Formula  Symmetry  System  Method  Remark  Surface energy γ [J/m2]
HfMoN  P4/nmm  (110) surface, 9.0 Å film  MS-B86bl  doubtful: it includes the strain energy of another functional's geometry  2.04
monoclinic Rb5Cl4I  C2/m, #12  (100) surface plane, 6.8 Å film  HSE12s  doubtful: it includes the strain energy of another functional's geometry  0.30
tetragonal LaPtAuSi2 (lanthanum platinum gold silicide)  P4/nmm, #129  (100) surface plane, 6.5 Å film  HISS+SOC  doubtful: it includes the strain energy of another functional's geometry  1.51
orthorhombic intermetallic CaYCu2Ga4  Amm2, #38  (110) surface plane, 8.9 Å film  r2SCAN+SOC  doubtful: it includes the strain energy of another functional's geometry  1.31